Simulation summary

PtIn (C2/m), (20-1) surface by r2SCAN -> surface formation energy 1.24 J m⁻²
Sr(N3)2 (Fddd), (001) surface by r2SCAN -> surface formation energy 0.36 J m⁻²
GeTe3 (Pmm2), (111) surface by r2SCAN+rVV10 -> surface formation energy 0.34 J m⁻²
EuZnGe (P6_3/mmc), (10-13) surface by r2SCAN+rVV10 -> surface formation energy 1.21 J m⁻²
EuNi2Sb2 (I4/mmm), (103) surface by r2SCAN+rVV10 -> surface formation energy 0.78 J m⁻²
SeF6 (R-3), (01-15) surface by r2SCAN+rVV10 -> surface formation energy 0.11 J m⁻²
B20 FeSi, (100) surface, spin polarisation off by r2SCAN -> surface formation energy 2.71 J m⁻²
ZrOsAl (Amm2), (100) surface by r2SCAN -> surface formation energy 1.83 J m⁻²
FeWN2 (P63/mmc), (10-10) surface by r2SCAN -> surface formation energy 2.60 J m⁻²
Mg3CdS4 (Pmn2_1), (230) surface by r2SCAN -> surface formation energy 0.59 J m⁻²
LaScIr (P4/nmm), (100) surface by r2SCAN+rVV10 -> surface formation energy 1.23 J m⁻²
Zr2Ag (I4/mmm), (107) surface by r2SCAN+rVV10 -> surface formation energy 1.85 J m⁻²
La8TaV7O32 (P1), (100) surface by r2SCAN -> surface formation energy 0.57 J m⁻²
ZnCr2O4 (Fd-3m), (311) surface by r2SCAN+U -> surface formation energy 2.03 J m⁻²
Hf9W4Co (P6_3/mmc), (11-20) surface, spin polarisation off by r2SCAN -> surface formation energy 2.41 J m⁻²
VFe4Co (P4/mmm), (116) surface by r2SCAN -> surface formation energy 2.83 J m⁻²
Mg3Al2Se6 (R3), (10-10) surface by r2SCAN+rVV10 -> surface formation energy 0.59 J m⁻²
CaGa5 (P6/mmm), (10-10) surface by LDA -> surface formation energy 0.64 J m⁻²
rhombohedral LiNbO3 (R3c), (01-12) surface by r2SCAN -> surface formation energy 0.89 J m⁻²
Ba5Ru2O9(O2) (C2/c), (130) surface by r2SCAN -> surface formation energy 0.79 J m⁻²
NaSr5Tl6 (Immm), (100) surface by r2SCAN -> surface formation energy 0.54 J m⁻²
ErIrSn (P-62m), (10-10) surface by r2SCAN -> surface formation energy 1.49 J m⁻²
Y2CuSi (Amm2), (001) surface by r2SCAN+rVV10 -> surface formation energy 1.01 J m⁻²
Sc3AuN (Pm-3m), (310) surface by r2SCAN -> surface formation energy 1.60 J m⁻²